Zr2TiN (Immm) by DFT (PBEsol) (remark: without LO-TO splitting) → highest-frequency Γ mode without LO–TO splitting 644 cm⁻¹
(010) monoclinic Rb2CdZn2S4 surface (C2/m), 5.8 Å film by HSE06 hybrid DFT → surface formation energy 0.5 J/m^2
stannite Cu2HgGeS4, Te_S center, 1 in 16 by DFT-LDA (remark: doubtful: it includes the strain energy of another functional's geometry) → substitution energy E_sub 1.4 eV
monoclinic SrBiO3 (C2/c), Sn_Bi center (site 2 of 2), 1 in 8 by SevenNet-l3i5 (machine-learned potential) → substitution energy E_sub -1.4 eV
monoclinic SrAl2TiO6 (C2/c) by DFT (PBEsol) → minimum distance between any two atoms 1.815 angstrom
rhombohedral MgTi2C (R-3m) by PET-MAD-S 1.6 (machine-learned potential) → G_Hill 64.74 GPa, E_Hill 159.4 GPa, elastic stiffness constant C11 230.7 GPa, elastic stiffness constant C12 37.66 GPa, elastic stiffness constant C13 43.89 GPa, elastic stiffness constant C33 180.6 GPa
tetragonal Ti4CoCu3 (I4mm) by r2SCAN meta-GGA → density of states within about 0.2 eV of the Fermi energy 0.787 states/eV per atom
BaMnF4 (Cmc21), (010) surface, 15.1 Å film by LDA+U (remark: not the ground state) → magnetization M 0.8 μB per atom
tetragonal Zr3Au2In (P4/mmm), V_Zr⁰ center (next to 8 Au and 4 Zr), 24-atom cell, from the pure elements by r2SCAN meta-GGA → formation energy E_f 2.0 eV
hexagonal Ru2B3 (P6_3/mmc), N_B center (6-fold site), 1 in 24 by HSE06 hybrid DFT → density of states within about 0.4 eV of the Fermi energy 0.149 states/eV per atom
(010) orthorhombic BaSnS3 surface (Pnma), 3.9 Å film by HSE06 hybrid DFT → mean NN distance 2.516 angstrom, film thickness measured between the outermost atomic centers 3.404 angstrom, minimum distance between any two atoms 2.348 angstrom
monoclinic KAgInCl6 (C2) by DFT (PBEsol) → computed VBM–CBM gap 0.0 eV
orthorhombic Pb4CdS5 (Immm), Pb_i⁰ center, 30-atom cell by r2SCAN meta-GGA → largest displacement magnitude among host-lattice atoms 1.103 angstrom
(100) monoclinic Ti2Te3 surface (C2/m), 18.0 Å film by LDA (VWN) → density of states within about 0.2 eV of the Fermi energy 0.892 states/eV per atom
triclinic Hf2ZrTiSe8 (P1), V_Se⁰ center (site 8 of 8), 24-atom cell, from the pure elements by HSE06+D3(BJ) (remark: doubtful: it includes the strain energy of another functional's geometry) → formation energy E_f 4.1 eV
monoclinic Si8CGe7 (Pm) by HSE06 hybrid DFT → heat of formation 0.2 eV atom⁻¹